Calculated properties

gallium aluminum nitride Ga3AlN4 [R3m], +1.6% uniaxial deformation along [11-20], cell otherwise fixed by r2SCAN meta-GGA => energy difference ΔE with respect to the unstrained lattice 3.400 meV per atom, σ (uniaxial, tension positive) 6.034 GPa
HfTiS4 [P-3m1], +2.4% biaxial strain in the (0001) plane by SCAN+rVV10 => energy difference ΔE with respect to the unstrained lattice 12.04 meV per atom, half-trace of the in-plane stress tensor (compression negative) 3.922 GPa
AlGa2P2As [I-4m2], -2.25% biaxial strain parallel to (001) by GFN1-xTB (tight binding) => energy difference ΔE with respect to the unstrained lattice 7.395 meV per atom, half-trace of the in-plane stress tensor (compression negative) -2.407 GPa
intermetallic YRuIr [Imma], -1.5% biaxial strain parallel to (001) by PET-OMAD-S (machine-learned potential) => energy difference ΔE with respect to the unstrained lattice 5.816 meV per atom, half-trace of the in-plane stress tensor (compression negative) -3.639 GPa